wurtzite AlN with Gd on 16.7% of the cation sites, (0001) film at -3% biaxial strain, one quasi-random Al40Gd8N48 cell, lowest unconstrained path found for polarization reversal in 48 formula units by LDA (remark: not checked against measurements) -> polarisation switching barrier 67.8 meV per formula unit
gaseous Ga(OMe), name: methoxogallium by ωB97M-V//ωB97X-D3(BJ) (remark: not checked against measurements) -> vertical ionization energy 9.39 eV, adiabatic ionization potential 8.91 eV
InGaZnO4 (amorphous, low density, 5.53 g/cm³), O atom (bonded to 1 In, 1 Ga and 1 Zn at 1.81 to 2.13 Å), no defects, quench #4 by HSE06 on r²SCAN geometries (remark: such values missed their lab check; a learned potential made the glass; the sign means little, as η is near 1) -> ¹⁷O QCC (C_Q) 2.74 MHz
gas-phase reaction [BH2F]2 → 2 BH2F by CCSD(T)//PBE0-D3(BJ) (remark: not checked against measurements) -> dissociation enthalpy at 298 K 54.8 kJ mol⁻¹
reactant complex of the gas-phase reaction CoCp(CO) + HOSiH2OSiH2OH → CoH(OSiH2OSiH2OH)Cp(CO), triplet; second reactant: a molecular model of a pair of neighbouring silanols; surface modeled: silica by ωB97X-D3(BJ) -> H–O separation for the bond that undergoes scission in the reaction 0.96 Å, hydrogen-oxygen bond order from Mayer analysis for the bond that the reaction breaks 0.91, separation of the cobalt and hydrogen atoms between which the reaction forms a bond 2.70 Å, bond order (Mayer) of the Co–H bond formed on going from reactants to products 0.02, separation of the cobalt and oxygen atoms between which the reaction forms a bond 2.23 Å, bond order (Mayer) of the Co–O bond formed on going from reactants to products 0.22
borophosphosilicate glass with three B and two P to 14 Si (modelled as Si28B6P4O75), reaction P=O + NH3 → P(NH2)-OH of one molecule with one P=O bond, at one 1.45 Å bond picked as typical, with the attacked P bonded to O at 1.45, O at 1.56, O at 1.57 and O at 1.58 Å, and the double bond's O to 1 P by r²SCAN on r²SCAN+rVV10 geometries (remark: the same calculation in r2SCAN+rVV10 missed its lab check on reaction energies; the glass is a bond-switching model) -> reaction energy relative to the gas-phase molecule and the pristine glass (negative = exothermic) 0.80 eV
splitting of surface-bound CoH into adsorbed cobalt and hydrogen atoms on Co(0001) by optB88-vdW//rev-vdW-DF2 (remark: this method puts whole depositions too far uphill) -> ΔE_rxn (species adsorbed separately) -0.31 eV
amorphous indium gallium zinc oxide (In:Ga:Zn = 3:2:1 in atomic ratio) with interstitial oxygen, charge state -1, bond lengths O–Ga 1.97 and 2.11 Å, O–In 2.15 Å by r2SCAN (remark: a learned potential made the glass) -> net charge on that O (Bader partitioning) -1.13 e